{"formula": "F-doped silicon oxide (SiOF) with 7 at.% F (amorphous Si36F8O68 model)", "case": "reaction Si-O + HBr → Si-Br + H-O of one molecule with one Si-O bond, for one 1.63 Å Si–O bond selected for low product energy, attacked Si coordinated by 4 O, leaving O by 2 Si, Si–O–Si angle 128°", "xc": "transition-state theory on r2SCAN+rVV10", "remark": "not checked against measurements; the glass is a bond-switching model; the highest of 2 saddles; no tunnelling or back reaction", "log10 of the pre-exponential factor in s⁻¹ at 25 °C, including the zero-point contribution": 11.0, "log10(k/s⁻¹) at 400 °C, with the molecule already next to the bond": -4.8, "log₁₀ k_eff (effective rate per bond in s⁻¹, equilibrium with 1 bar gas, 400 °C)": -13.3, "log10 of the pre-exponential factor in s⁻¹ at 400 °C, including the zero-point contribution": 11.6, "log10(k/s⁻¹) at 900 °C, with the molecule already next to the bond": 2.4, "log₁₀ k_eff (effective rate per bond in s⁻¹, equilibrium with 1 bar gas, 900 °C)": -5.3}
{"formula": "CaMgSi2O6 (amorphous)", "case": "reaction Ca-O + H2 → Ca-H + H-O of one molecule with one Ca-O bond, one Ca–O bond (2.31 Å, chosen for a low saddle-point energy), Ca under attack 6-fold coordinated by O, leaving O shared by 1 Si and 2 Ca at 108° and 132° to the bond", "xc": "transition-state theory on r2SCAN+rVV10", "remark": "not checked against measurements; a learned potential made the glass; other bonds change too; the attacked bond doesn't fully break; no tunnelling or back reaction", "log10 of the pre-exponential factor in s⁻¹ at 25 °C, including the zero-point contribution": 12.0, "log10 of the pre-exponential factor in s⁻¹ at 400 °C, including the zero-point contribution": 12.0, "log10 of the pre-exponential factor in s⁻¹ at 900 °C, including the zero-point contribution": 12.0}
{"formula": "WO3 (amorphous)", "case": "reaction W-O + HF → W-F + H-O of one molecule with one W-O bond, at a typical W–O–W linkage of 121°, breaking bond 1.94 Å, target W bonded to 6 O, leaving O to 2 W", "xc": "transition-state theory on r2SCAN+rVV10", "remark": "not checked against measurements; a learned potential made the glass; its cells are open ones, with large voids; the attacked bond doesn't fully break; no tunnelling or back reaction", "log10 of the pre-exponential factor in s⁻¹ at 25 °C, including the zero-point contribution": 12.9, "log10 of the pre-exponential factor in s⁻¹ at 400 °C, including the zero-point contribution": 12.1, "log10 of the pre-exponential factor in s⁻¹ at 900 °C, including the zero-point contribution": 11.8}
{"formula": "amorphous Na2Si2O5", "case": "reaction Si-O + HF → Si-F + H-O of one molecule with one Si-O bond, at one 1.64 Å bond picked as typical, with the attacked Si bonded to 4 O, and the leaving O to 2 Si at an angle of 130° to the bond", "xc": "transition-state theory on r2SCAN+rVV10", "remark": "not checked against measurements; a learned potential made the glass; other bonds change too; the highest of 2 saddles; includes the molecule's move from another atom, where it may react more easily; no tunnelling or back reaction", "log10 of the pre-exponential factor in s⁻¹ at 25 °C, including the zero-point contribution": 12.4, "log10 of the pre-exponential factor in s⁻¹ at 400 °C, including the zero-point contribution": 12.8, "log10 of the pre-exponential factor in s⁻¹ at 900 °C, including the zero-point contribution": 13.0}